First-principles data

As measured, SiC (P63mc) has a static permittivity of 10 (4H). Calculations on 4H-SiC in P63mc with r²SCAN yield a static dielectric constant of 10.0.
With r2SCAN+U, we obtain for Sr3NiScO6 in C2/c a √⟨u²⟩ per Cartesian component for Sr at 0 K of 0.038 Å, a √⟨u²⟩ per Cartesian component for Ni at 0 K of 0.035 Å, a √⟨u²⟩ per Cartesian component for Sc at 0 K of 0.039 Å and a √⟨u²⟩ per Cartesian component for O at 0 K of 0.057 Å.
With r2SCAN and r2SCAN+rVV10, we obtain for trigonal Ca3 S2 Te1 in P$\bar{3}$m1 a highest polar longitudinal optical phonon frequency of 321 cm-1.
Calculations on orthorhombic Bi1 Cl2 K1 O4 S1 in P2$_{1}$2$_{1}$2$_{1}$ with r²SCAN yield a Fröhlich coupling constant α for electrons of 8.94, a valence-band Fröhlich constant of 8.63 and a mean energy of the longitudinal polar phonons of 32 meV.
With r2SCAN and r2SCAN+rVV10, we obtain for monoclinic S2 Se1 Zr1 in P2$_{1}$/m a highest polar longitudinal optical phonon frequency of 530 cm-1.
Calculations on Sr3Ag2Fe2O5Se2 in I4/mmm with r²SCAN (remark: without LO-TO splitting) yield a highest phonon wavenumber at q = 0 (without LO–TO splitting) of 749 cm-1.
Calculations on BaLa2CrO5 in Immm with r2SCAN+U (remark: has imaginary modes) yield a minimum phonon frequency (negative if imaginary) of -159 cm-1.
Calculations on rhombohedral Mg3 N2 in R$\bar{3}$c (at 300 K) with r²SCAN yield a 50% quantile of the κ$_{L}$-weighted phonon frequency distribution for a 100 nm grain size of 162 cm-1 and a 90% quantile of the κ$_{L}$-weighted phonon frequency distribution for a 100 nm grain size of 361 cm-1.